DFT results

hydrogen-passivated silicon (001) surface with 2×1 periodicity, reaction GeCl4(g) + H* → GeCl3* + HCl(g) (exchange with a surface group; the two bonds swap partners) at a surface Si atom, surface supercell of 2.36 nm²
functional: RPBE//r2SCAN+rVV10
remark: not checked against measurements
adsorption energy before reaction, E(adsorbed) − E(separated): 0.33 eV
reaction energy from separated reactants to separated products: 0.21 eV
reaction energy excluding product desorption (separated reactants to adsorbed products): 0.39 eV
E$_{des}$ (product): -0.19 eV

α-quartz SiO$_2$(0001) with 9.7 geminal OH groups per nm², etch step (*O)2Si(OH)2 + HCl(g) → (*O)2SiCl(OH) + H2O(g) (HCl replacing OH), cell area 1.44 nm²
functional: r2SCAN+rVV10
remark: not checked against measurements
E$_{ads}$ of the reactant prior to reaction (more negative = stronger binding): -0.31 eV
reaction energy from the separated reactants to the separated products: 0.48 eV
E(adsorbed products) − E(separated reactants): -0.06 eV
reaction energy of the product desorption step: 0.54 eV

otherwise H-covered Si(001)-2×1, reaction AsH2C(CH3)3(g) → AsHC(CH3)3* + H* (dissociative adsorption) at the two atoms of one dimer (bare Ge and bare Ge), 2.36 nm² cell
functional: ωB97M-V//r2SCAN+rVV10
remark: not checked against measurements
adsorption energy before reaction, E(adsorbed) − E(separated): -1.34 eV
overall reaction energy, from the separated reactants to the product: -2.31 eV